{"formula": "2H-silicon carbide", "sg": "P6_3mc", "case": "input structure: wurtzite (B4)", "xc": "GFN1-xTB (tight binding)", "energy relative to the P63mc (form 1) phase [meV per atom]": 19.63}
{"formula": "rock-salt zinc(II) sulfide", "sg": "Fm-3m", "xc": "RPBE", "remark": "doubtful: it includes the strain energy of another functional's geometry", "energy relative to the P63mc (form 1) phase [meV per atom]": 344.7}